{"formula": "Pb₂O₃", "sg": "No. 14", "xc": "HSE06 hybrid DFT", "theoretical band gap [eV]": 1.99}